Simulation summary

Task: estimate the LDA on PBEsol geometries result for H atoms dispersed at random in the lattice interstices of tetragonal copper dialuminide (CuAl₂) (#140) (11.9 defects per 100 lattice sites).
Answer: N(EF) 0.25 states/(eV atom)